cubic Cs2UI6 (Fm-3m, No. 225) was studied in DFT (PBEsol), where its atomic volume equals 45.0 Å^3/atom.
The (100) surface of GdPt2Ge2 (P4/nmm) (4.3 Å film) was studied in DFT (PBEsol), where its net magnetic moment μ equals 1.39 μB per atom.
The (10-10) facet of trigonal Hf2ZrC2N (P-3m1, No. 164) (slab thickness = 11.3 Å) was studied in hybrid DFT (HSE06) (remark: doubtful: it includes the strain energy of another functional's geometry), where its E_surf equals 4.07 J/m^2.
Within PBEsol+D3(BJ), the (110) facet of orthorhombic dilithium metasilicate (Cmc21, No. 36) (slab thickness = 14.0 Å) (remark: doubtful: it includes the strain energy of another functional's geometry) is found to have an E_surf of 1.34 J/m^2.